Calculated properties

## InGaZnO₄ (space group #160), neutral Zn interstitial (Znᵢ), 28-atom supercell, elemental reference states
hybrid DFT (HSE06) results
remark: doubtful: it includes the strain energy of another functional's geometry
formation energy: 4.39 eV

## Mg14NbBi (space group P-6m2), neutral Mg vacancy (next to 1 Bi, 10 Mg and 1 Nb), 48-atom cell, from the pure elements
vdW-DF2 results
remark: doubtful: it includes the strain energy of another functional's geometry
formation energy: 0.55 eV

## Ca5GaGe2 (space group I4/mcm), neutral Ga vacancy, 32-atom cell, from the pure elements
SevenNet-0 (machine-learned potential) results
formation energy: 1.11 eV

## TiTaO₄ (space group #14), neutral antisite Ta on the Ti sublattice (Ta_{Ti}), 36-atom supercell, elemental reference states
SevenNet-l3i5 (machine-learned potential) results
formation energy: 1.51 eV

## KNa₂Au₃As₂ (space group #166), neutral K vacancy (V_{K}), 32-atom supercell, elemental reference states
r²SCAN-L results
remark: doubtful: it includes the strain energy of another functional's geometry
formation energy: 1.82 eV

## ordered Ga₀.₈₇₅Al₀.₁₂₅Sb (space group #25), neutral antisite Al on the Ga sublattice (Al_{Ga}) (site 2 of 5), 32-atom supercell, elemental reference states
hybrid DFT (HSE06) results
remark: doubtful: it includes the strain energy of another functional's geometry
formation energy: -0.06 eV

## Cd₂HgTe₃ (space group #5), neutral Cd interstitial (Cdᵢ), 24-atom supercell, elemental reference states
hybrid DFT (HSE06) results
remark: doubtful: it includes the strain energy of another functional's geometry
formation energy: 1.04 eV

## ZnO (space group #61), neutral Zn interstitial (Znᵢ), supercell of 32 atoms, under zinc-rich conditions
r²SCAN+D3(BJ) results
remark: doubtful: it includes the strain energy of another functional's geometry
formation energy: 2.91 eV

## PbSnS₂ (space group #2), neutral Pb vacancy (V_{Pb}), 32-atom supercell, elemental reference states
DFT (PBEsol) results
remark: doubtful
formation energy: 1.08 eV

## SrIrIn₆ (space group #51), neutral Ir vacancy (V_{Ir}), 32-atom supercell, elemental reference states
PET-OMat-S (machine-learned potential) results
formation energy: 0.92 eV

## MnNi₆Zn (space group #187), neutral antisite Mn on the Ni sublattice (Mn_{Ni}) (site 1 of 2), 24-atom supercell, elemental reference states
hybrid DFT (HSE06) results
remark: doubtful: it includes the strain energy of another functional's geometry
formation energy: 0.30 eV

## Sc₄InAlN₆ (space group #10), neutral N vacancy (V_{N}) (site 2 of 4), 24-atom supercell, elemental reference states
DFT (r2SCAN) results
formation energy: 3.12 eV

## MgLaNi₂Ga₂ (space group #164), neutral Mg vacancy (V_{Mg}), 24-atom supercell, elemental reference states
optPBE-vdW results
remark: doubtful: it includes the strain energy of another functional's geometry
formation energy: 1.64 eV

## NbWTi₂O₈ (space group #35), neutral interstitial H atom (Hᵢ), 24-atom supercell, elemental reference states
DFT (r2SCAN) results
formation energy: 0.82 eV

## Pt5Pd7 (space group Cm), neutral Pt vacancy (site 1 of 5), 36-atom cell, Pd-rich
DFT (PBEsol) results
formation energy: 1.13 eV

## skutterudite PrFe₄As₁₂, neutral Fe interstitial (Feᵢ), 34-atom supercell, elemental reference states
MACE-MPA-0+D3(BJ) (machine-learned potential) results
formation energy: 1.03 eV